Calculated properties

CrMnAl₂ [P4mm, tetragonal], (110) slab, 4.1 Å film / DFT (PBEsol) (remark: doubtful) / calculated energy gap 0.00 eV